## Al4CoCu2 in C2/m, +1% biaxial strain in the (001) plane
DFT (r2SCAN) results
volume: 13.3 Å³ per atom

## Al6NiTi in C2/m, C2/m order with 50% unlike pairs
DFT (PBEsol) results
density of states within about 0.4 eV of the Fermi level: 0.445 states/eV per atom

## C4H8N2O2Se in P-1, +1% biaxial strain in the (010) plane
AK13 results
calculated smallest direct gap: 2.858 eV

## As2MgSn2 in R-3m
DFT (PBEsol) results
volume: 23.6 Å³ per atom

## Al3Ba2FeO8 in P3
DFT (r2SCAN) results
net magnetic moment: 0.36 μB per atom

## Cu5Mg in P-62m
DFT (PBEsol) results
lowest optical phonon at the zone centre (negative if imaginary): 122.3 cm⁻¹

## Br4Rb2S in I4/mmm, +4.5% shear strain between [100] and [001]
hybrid DFT (HSE06) results
calculated smallest direct gap: 3.182 eV
energy relative to the unstrained cell: 1.246 meV/atom
shear stress: 0.225 GPa

## SnTaMoS6 in P3m1
PBEsol+DMFT results
largest lasting moment of a d shell in the paramagnet: 0.255 μB
largest instantaneous moment of a d shell: 1.856 μB
mass enhancement of the quasiparticles: 1.084

## Mo3Ta4 in C2/m
PET-OMAD-S (machine-learned potential) results
volume: 16.5 Å³ per atom

## Rb2KNF6 in Fm-3m
hybrid DFT (HSE06) results
density: 3.473 g/cm³
mean distance to the nearest neighbour: 2.126 Å
lattice constant a: 8.647 Å
mean distance from the K site to its 6 nearest neighbours: 2.527 Å

## bcc Fe in Im-3m, +1% biaxial strain in the (110) plane
LDA (VWN) results
density of states within about 0.2 eV of the Fermi level: 0.994 states/eV per atom
mean Fermi velocity: 4.100 10⁵ m/s
spin polarisation near the Fermi level: 41.28 %
largest spin moment on one atom: 2.095 μB
measured: unstrained Fe (bcc, Im-3m): ordered moment = 2.2 μB (for Fe, 0 K, neutron diffraction)

## Cd2Pb3Se6Sn in P-3m1
DFT (r2SCAN) results
formation energy: -0.61 eV per atom